First-principles data

Task: estimate the LDA (VWN) result for VTe2 in P-3m1.
Answer: calculated band gap 0.00 eV

Task: estimate the evGW0@PBEsol result for Tl2CdGeS4 in I-42m.
Answer: calculated band gap 1.86 eV